First-principles data

Compound, Symmetry, Case, Functional, Remark, Result
HgSeSn, "P3m1, No. 156", "Sb(Sn), 1 in 9", DFT (r2SCAN), -, lattice constant a 4.212 Å; lattice constant c 5.542 Å; mean distance from the doped site to its 6 nearest neighbours 3.198 Å; change in volume per atom -2.421 %
InGa7P2As6, Cmm2, -, DFT (r2SCAN), -, lattice constant a 8.018 Å; lattice constant b 8.019 Å; lattice constant c 11.33 Å
Sc2CoAl8, P4/mmm, -, DFT (r2SCAN), -, lattice constant a 4.093 Å; lattice constant c 10.74 Å
La2PtN2, I4/mmm, "As substituting for N, 1 in 10", DFT (r2SCAN), -, lattice constant a 3.810 Å; lattice constant c 12.95 Å; mean distance from the doped site to its nearest neighbour 2.343 Å; change in volume per atom 5.160 %
AgAlS2, P3m1, "Sb substituting for Al, 1 in 9", DFT (r2SCAN), -, lattice constant a 3.573 Å; lattice constant c 6.836 Å; mean distance from the doped site to its 6 nearest neighbours 2.677 Å; change in volume per atom 2.963 %
Ba3KNb4O12, "P4/mmm, No. 123", -, DFT (r2SCAN), -, lattice constant a 5.763 Å; lattice constant c 8.150 Å
BaKSb, "P31m, No. 157", "Sn(Sb) (next to 3 Ba and 6 K), 1 in 18", DFT (r2SCAN), -, lattice constant a 9.051 Å; lattice constant c 5.214 Å; mean distance from the doped site to its 9 nearest neighbours 3.566 Å; change in volume per atom 0.276 %
AlFe2Mo, "Fm-3m, No. 225", "Cr(Mo), 1 in 8", DFT (PBEsol), not the ground state, lattice constant a 5.760 Å; mean distance from the doped site to its 8 nearest neighbours 2.485 Å; change in volume per atom -1.066 %
Al4GaIn2P7, "Cm, No. 8", -, DFT (PBEsol), -, lattice constant a 17.16 Å; lattice constant b 3.942 Å; lattice constant c 9.665 Å
Se2TeY4, "R-3m, No. 166", "P(Se), 25% P", DFT (r2SCAN), -, lattice constant a 4.060 Å; lattice constant c 40.22 Å; mean distance from the doped site to its 6 nearest neighbours 2.789 Å; change in volume per atom -0.389 %
CRu2YZn2, "P4/mmm, No. 123", "In(Zn), 12.5% In", DFT (r2SCAN), -, lattice constant a 4.083 Å; lattice constant c 5.492 Å; mean distance from the doped site to its 5 nearest neighbours 2.615 Å; change in volume per atom 2.017 %
CrGa2Nb6, "P31m, No. 157", "Ge(Ga), 1 in 6", DFT (r2SCAN), -, lattice constant a 7.251 Å; lattice constant c 3.324 Å; mean distance from the doped site to its 9 nearest neighbours 2.726 Å; change in volume per atom -0.020 %